| Formula | Case | Theory | Remark | d_TS(Si–I), reacting atoms [angstrom] | d_TS(Ti–O), reacting atoms [angstrom] | d_TS(Si–O), reacting atoms [angstrom] | d_TS(Ti–I), reacting atoms [angstrom] |
|---|---|---|---|---|---|---|---|
| methyl-terminated amorphous SiO2 with residual OH (2.8 Si-CH3 and 1.4 OH per nm²), a model of SiOCH | reaction O-[C3H9Si]* + TiI4 → O-TiI3* + [C3H9Si]I at a full inhibitor layer of (dimethylamino)trimethylsilane (bound by SiMe3(NMe2) + H* → SiC3H9* + C2H7N; 0.7 per nm²), 1.45 nm² periodic slab model | r2SCAN+rVV10 | one patch of a glass that a learned potential made; the slab may have a lower form | 3.02 | 2.02 | 2.21 | 2.76 |